Calculated properties

RPBE run on Σ5 (310)[001] symmetric tilt grain boundary in fluorite CoSi2 with Mo at the Co site, areal solute density 1.12 atoms/nm² (remark: not checked against measurements; a lower structure may exist; a lower, rearranged form isn't counted) finished: segregation energy from the same sort of site in bulk CoSi2 (negative if bound) at the most stable site = -1.93 eV